We ran r2SCAN meta-GGA on NaLiS [P4/nmm] and found that its cell volume per atom is 17.3 Å³ per atom.